Simulation summary

PBEsol predicts that a thin (010)-oriented layer of ScZrZn3 (about 13 Å thick (on the ordered crystal's own axes)) has an electron work function of 3.1 eV.
LDA gives the (010) surface of Ti3Se [Cmcm, no. 63] (14.1 Å film) an electron work function of 4.1 eV.